CuGeInS4 (I-4, No. 82) by r²SCAN -> magnetic moment per atom 0.0 μ_B/atom